[r2SCAN] InGaZnO₄ quenched into the amorphous state at 270 K ps⁻¹, O atom (neighbours Ga at 1.80 Å (which has 3 O), Zn at 1.94 Å (5 O), In at 2.11 Å (6 O); 2.75 Å from the defect) at an O vacancy (charge +1; the missing O was bonded to 1 In, 1 Ga and 2 Zn; nearest metals Ga at 1.8 Å, Zn at 2.1 Å, In at 2.3 Å, Zn at 2.7 Å and Ga at 3.5 Å) (remark: not checked against measurements; a learned potential made the glass; it may ionize in a larger cell; this form is never the stable one in HSE06): isotropic hyperfine interaction constant of the ¹⁷O nucleus = -45.7 MHz, oxygen-17 principal hyperfine parameter A of smallest magnitude = -31.0 MHz, oxygen-17 principal hyperfine parameter A of intermediate magnitude = -31.1 MHz, principal ¹⁷O HFCC (largest in magnitude) = -75.1 MHz